[r2SCAN+SOC] (1 1 0) GeSiC surface (I41md, tetragonal), slab thickness = 5.9 Å: work function φ = 5.16 eV
[hybrid DFT (HSE06)] (1 1 0) MoTaHf2Si2 surface (Pmc21, orthorhombic), slab thickness = 9.7 Å: work function φ = 3.14 eV
[MS0] (1 1 0) RhIr2 surface (I4/mmm, tetragonal), slab thickness = 9.5 Å: work function φ = 5.51 eV
[HSE03+SOC] (1 1 0) Al5Y4La surface (P4/mmm, tetragonal), slab thickness = 10.2 Å: work function φ = 3.15 eV